Calculations on O-deficient site (V_O) with 2 H added, close to the a-Al2O3/a-InGa3Zn2O8 interface (z = 0.8 Å into amorphous InGa3Zn2O8, with z = 0 at interface 2) with HSE (remark: one site in one model; a lower structure may be missing; the passivant doesn't stay bonded at the defect; not checked against measurements) yield a binding energy of 2 H relative to free atoms (positive = bound), with the Fermi level at the valence band maximum of amorphous InGa3Zn2O8 of 10.90 eV, a binding energy of 2 H relative to free atoms (positive = bound), with the Fermi level at midgap of amorphous InGa3Zn2O8 of 8.04 eV and a binding energy of 2 H relative to free atoms (positive = bound), with the Fermi level at the conduction band minimum of amorphous InGa3Zn2O8 of 5.18 eV.

Calculations on the step along [011] on the Al-ended (100) surface of ruthenium aluminide (Pm-3m, No. 221) (unreconstructed, one layer high, from the vicinal (5 -1 1) surface with terraces 10.5 Å wide, third lowest-energy edge termination in PBEsol at midway chemical potentials, whose least coordinated atom is Al with 7 neighbours, with 1 fewer Al atom per period than the crystal and its terraces would have, for the Ru atom with 12 neighbours within 3.09 Å) with GGA-PBEsol yield a displacement Δz from the ideal bulk site along the outward normal of the vicinal surface of 0.07 angstrom, a mean bond strain with respect to the bulk crystal of -0.6 % and an occupied d-band center relative to the Fermi level of -2.23 eV.

Calculations on Ti(CH3C(CH2)CH3)(N(CH3)2)2Cl adsorbed on Al-terminated Al3Ti(110) with RPBE//rev-vdW-DF2 (remark: the same calculation in rev-vdW-DF2 missed its lab check) yield a formation energy relative to Ti(s), CH4(g), NH3(g), HCl(g) and H2(g) of 6.71 eV.

With transition-state theory on HSE06-D3(BJ)//r2SCAN+rVV10, we obtain for the reaction O-H* + Ru(EtCp)(dmpd) → O-Ru(EtCp)* + Hdmpd (Ru(EtCp)(dmpd) = (2,4-dimethylpentadienyl)(ethylcyclopentadienyl)ruthenium) at a full inhibitor layer of butylphosphonic acid (bound by BuPO3H2 + OH* → PC4H10O3* + H2O; 3.4 per nm²) on amorphous SiO2 with 4.1 OH per 100 Å² of surface (in-plane cell area 1.45 nm², pressure of the gas 10 Pa) (remark: not checked against measurements; from a constrained structure, not a true saddle; one patch of a glass that a learned potential made; the slab has a lower form; with estimated vibrations) a lg(k/s⁻¹) for the reaction starting from the adsorbed state, 250 °C of -22.9.

Calculations on Si2Cl6 adsorbed on bare (100) face of TiN (in-plane cell area 1.16 nm²) with r2SCAN+rVV10 (remark: the adsorbed molecule has a nearly broken bond) yield an adsorption-induced dipole moment per cell, positive if its positive end points away from the surface of -1.29 e Å, a work function change upon adsorption of 1.95 eV, a zero-point vibrational energy correction to E_ads of -0.04 eV and a harmonic-limit adsorption entropy at 250 °C, 1 bar of -188 J/(mol K).

With PBE0-D3(BJ)//ωB97X-D3(BJ), we obtain for free-electron attachment to vapor-phase SnCl2(NH3) releasing one chlorine atom and leaving SnCl(NH3)⁻ as a loosely bound adduct of its fragments (remark: not checked against measurements) a 0 K thermochemical threshold energy of 3.20 eV.

With HSE06 (relaxed in HSE06), we obtain for F occupying the oxygen site in amorphous 1:4:1 In-Ga-Zn oxide (at an O site with original Ga–O bond lengths of 1.80, 1.81 and 2.03 Å, EF at the CBM, referenced to ½F2 and ½O2) (remark: a learned potential made the glass; not checked against measurements; one site in one model; the ion has left its site, so it's more like an interstitial near a neutral vacancy) an energy of formation for charge state -1 of 0.39 eV.

Calculations on BuSH adsorbed on W(110), with half a layer of O in threefold hollows (2×1) (coverage 0.88 per nm², intact) with vdW-DF2 (remark: not checked against measurements; at best metastable, as a reacted form is lower in r2SCAN+rVV10) yield a ΔE_ads (negative means binding) of -0.80 eV.